Calculated properties

According to PBE+D3(BJ), Janus SnSSe (space group P3m1) (under uniaxial strain of +1.2% in the [11-20] direction) has a wavenumber of the lowest-lying optical phonon at the Brillouin zone centre (negative if imaginary) of 141.2 cm^-1.